Computed values

Formula & Symmetry & Method & Remark & ω$_{max}$(Γ) [1/cm] \\
\hline
tetragonal Na$_{2}$TlPS$_{4}$ & I-42m, tetragonal & PET-OMat-S (machine-learned potential) & without LO-TO splitting & 511 \\
orthorhombic TlPbBr$_{3}$ & Cmcm, orthorhombic & DFT (PBEsol) & without LO-TO splitting & 142 \\
hexagonal Nb$_{2}$RhAl$_{3}$ & P6$_{3}$/mmc, hexagonal & DFT (PBEsol) & without LO-TO splitting & 514 \\
orthorhombic Au$_{2}$AgIn$_{2}$ & Pmmn, orthorhombic & DFT (PBEsol) & without LO-TO splitting & 165 \\